{"formula": "Ta₃Zr₂Fe₂", "sg": "#12", "case": "ε_biax = -2.4% in the (001) plane", "xc": "DFT (r2SCAN)", "density of states within about 0.2 eV of the Fermi level [states/eV per atom]": 0.724, "energy relative to the unstrained cell [meV/atom]": 13.62, "mean in-plane stress, positive in tension [GPa]": -5.559}
{"formula": "CoCu₃Al₆", "sg": "#156", "xc": "vdW-DF-C09", "density of states within about 0.2 eV of the Fermi level [states/eV per atom]": 0.188}
{"formula": "Ti₈Pt", "sg": "#139", "xc": "r2SCAN+D3(BJ)-ATM", "density of states within about 0.2 eV of the Fermi level [states/eV per atom]": 1.658}
{"formula": "Sc₂Rh₄Ag₂B", "sg": "#139", "case": "in the Sc₂Rh₄Cu₂B lattice", "xc": "hybrid DFT (HSE06)", "density of states within about 0.2 eV of the Fermi level [states/eV per atom]": 0.187}
{"formula": "Ir3Co2", "sg": "I4/mmm", "xc": "DFT (r2SCAN)", "density of states within about 0.2 eV of the Fermi level [states/eV per atom]": 1.081, "spin polarisation near the Fermi level [%]": -15.35, "largest spin moment on one atom [μB]": 1.914}
{"formula": "Cu₃AuSn₆", "sg": "#166", "case": "under uniaxial strain of -1% in the [0001] direction", "xc": "hybrid DFT (HSE06)", "density of states within about 0.2 eV of the Fermi level [states/eV per atom]": 0.355, "energy relative to the unstrained cell [meV/atom]": 0.434, "uniaxial stress, positive in tension [GPa]": -0.768}
{"formula": "Y4AuHg", "sg": "P4/mmm", "xc": "DFT (r2SCAN)", "density of states within about 0.2 eV of the Fermi level [states/eV per atom]": 1.608, "shear modulus (Hill average) [GPa]": 26.06, "Young's modulus (Hill average) [GPa]": 68.01, "elastic constant C11 [GPa]": 93.05, "elastic constant C12 [GPa]": 37.76, "elastic constant C13 [GPa]": 46.46}
{"formula": "LaRhSi₂", "sg": "#63", "case": "under uniaxial strain of +2% in the [010] direction", "xc": "DFT (PBEsol)", "density of states within about 0.2 eV of the Fermi level [states/eV per atom]": 0.549, "energy relative to the unstrained cell [meV/atom]": 3.485, "uniaxial stress, positive in tension [GPa]": 2.891}
{"formula": "CaInSn", "sg": "P63/mmc", "case": "at 2 GPa", "xc": "DFT (PBEsol)", "density of states within about 0.2 eV of the Fermi level [states/eV per atom]": 0.342}
{"formula": "Ca₂Ir₄CdSi₃", "sg": "#115", "xc": "DFT (PBEsol)", "density of states within about 0.2 eV of the Fermi level [states/eV per atom]": 0.326, "shear modulus (Hill average) [GPa]": 47.84, "Young's modulus (Hill average) [GPa]": 130.2, "elastic constant C11 [GPa]": 216.6, "elastic constant C12 [GPa]": 116.6, "elastic constant C13 [GPa]": 127.7}
{"formula": "Mo₃Au₅", "sg": "#65", "xc": "DFT (PBEsol)", "density of states within about 0.2 eV of the Fermi level [states/eV per atom]": 1.178}
{"formula": "Nb₅Ir", "sg": "#65", "xc": "DFT (PBEsol)", "density of states within about 0.2 eV of the Fermi level [states/eV per atom]": 0.588}
{"formula": "TaN", "sg": "P-62m", "case": "+3.6% shear strain between [1-100] and [11-20]", "xc": "hybrid DFT (HSE06)", "density of states within about 0.2 eV of the Fermi level [states/eV per atom]": 0.066}
{"formula": "Co₃Pd", "sg": "#187", "case": "FM state", "xc": "WC", "density of states within about 0.2 eV of the Fermi level [states/eV per atom]": 0.989, "mean Fermi velocity [10⁵ m/s]": 2.980, "spin polarisation near the Fermi level [%]": -68.15, "largest spin moment on one atom [μB]": 1.734}
{"formula": "MnFe2Si", "sg": "Fm-3m", "xc": "PBEsol+SOC", "density of states within about 0.2 eV of the Fermi level [states/eV per atom]": 1.003, "largest spin moment on one atom [μB]": 2.428, "largest orbital moment on one atom, in size [μB]": 0.014}
{"formula": "V₅Cr₃", "sg": "#123", "case": "under uniaxial strain of +2% in the [110] direction", "xc": "rSCAN", "density of states within about 0.2 eV of the Fermi level [states/eV per atom]": 1.082}
{"formula": "InSc₂BSb₄", "sg": "#115", "xc": "revTPSS", "density of states within about 0.2 eV of the Fermi level [states/eV per atom]": 0.215}
{"formula": "HgPb₄Se₄Te", "sg": "#107", "xc": "SCAN", "density of states within about 0.2 eV of the Fermi level [states/eV per atom]": 0.081}
{"formula": "W₂ZrS₅Te", "sg": "#156", "xc": "optB88-vdW", "density of states within about 0.2 eV of the Fermi level [states/eV per atom]": 0.244}
{"formula": "Ta3Sb4", "sg": "I4/mmm", "xc": "DFT (r2SCAN)", "density of states within about 0.2 eV of the Fermi level [states/eV per atom]": 0.412}
{"formula": "Ti₇Cu", "sg": "#139", "xc": "DFT (PBEsol)", "density of states within about 0.2 eV of the Fermi level [states/eV per atom]": 1.327}
{"formula": "Ca₂MgRu₂", "sg": "#71", "xc": "DFT (PBEsol)", "density of states within about 0.2 eV of the Fermi level [states/eV per atom]": 0.354, "shear modulus (Hill average) [GPa]": 31.77, "Young's modulus (Hill average) [GPa]": 83.63, "Poisson's ratio (Hill average)": 0.316, "longitudinal speed of sound in a polycrystal [km/s]": 4.976, "transverse speed of sound in a polycrystal [km/s]": 2.579}
{"formula": "Ni₇Ga", "sg": "#139", "xc": "HSEsol", "density of states within about 0.2 eV of the Fermi level [states/eV per atom]": 0.252, "spin polarisation near the Fermi level [%]": -4.00, "largest spin moment on one atom [μB]": 0.979}
{"formula": "HfPdCu", "sg": "#107", "case": "ε_biax = -1.5% in the (110) plane", "xc": "HISS", "density of states within about 0.2 eV of the Fermi level [states/eV per atom]": 0.259, "mean Fermi velocity [10⁵ m/s]": 7.063, "energy relative to the unstrained cell [meV/atom]": 8.647, "mean in-plane stress, positive in tension [GPa]": -5.994}
{"formula": "AgCu", "sg": "#11", "xc": "r2SCAN+rVV10", "density of states within about 0.2 eV of the Fermi level [states/eV per atom]": 0.300}
{"formula": "beta1-Cu₃Al", "case": "ε_biax = -1.5% in the (110) plane", "xc": "DFT (LDA)", "density of states within about 0.2 eV of the Fermi level [states/eV per atom]": 0.260, "mean Fermi velocity [10⁵ m/s]": 11.92}
{"formula": "Ti₆RuTeSe", "sg": "#174", "case": "in the Zr₆RuTeSe lattice", "xc": "hybrid DFT (HSE06)", "density of states within about 0.2 eV of the Fermi level [states/eV per atom]": 0.778}
{"formula": "Zr6RuTeSe", "sg": "P-6", "xc": "DFT (LDA)", "density of states within about 0.2 eV of the Fermi level [states/eV per atom]": 0.819}
{"formula": "La₃Au₂Si₄", "sg": "#12", "xc": "hybrid DFT (HSE06)", "density of states within about 0.2 eV of the Fermi level [states/eV per atom]": 0.390}
{"formula": "AlB₃As₄", "sg": "#160", "case": "under uniaxial strain of +1% in the [11̄00] direction", "xc": "GFN1-xTB (tight binding)", "density of states within about 0.2 eV of the Fermi level [states/eV per atom]": 0.040, "energy relative to the unstrained cell [meV/atom]": 0.857, "uniaxial stress, positive in tension [GPa]": 1.929}
{"formula": "Ga₂AsSb", "sg": "#160", "case": "ε_biax = +1% in the (101̄0) plane", "xc": "DFT (PBEsol)", "density of states within about 0.2 eV of the Fermi level [states/eV per atom]": 0.033, "energy relative to the unstrained cell [meV/atom]": 1.693, "mean in-plane stress, positive in tension [GPa]": 1.153}
{"formula": "W₂CoAl₃", "sg": "#166", "case": "ε_biax = +1.5% in the (0001) plane", "xc": "DFT (LDA)", "density of states within about 0.2 eV of the Fermi level [states/eV per atom]": 0.310}